Computed values

When the reaction Si-CH3 + CH3OH → Si-OCH3 + CH4 of one molecule with one Si-CH3 bond in OSG (SiCOH) with one methyl group per three Si atoms (modeled as Si30C10O55H30) (at one 1.83 Å bond picked as typical, with the attacked Si bonded to O at 1.61, O at 1.62, O at 1.64 and C at 1.83 Å, and the leaving C to 3 H and 1 Si at angles of 110°, 111° and 112° to the bond, with the molecule beside it, before it reacts) is calculated with r2SCAN+rVV10 (remark: the glass is a bond-switching model), the Si–C distance for the scissile bond (attacked to departing atom) is 1.83 Å, the Si–O distance (attacked atom to the molecule's O) is 4.59 Å, the O–H distance (O from the molecule, H the transferred atom) is 0.97 Å and the r(leaving C···transferred H) is 4.91 Å.